Simulation summary

r2SCAN run on Ru₃FeSc₂C₂P₂ (space group Cm) finished: volume = 13.2 Å³/atom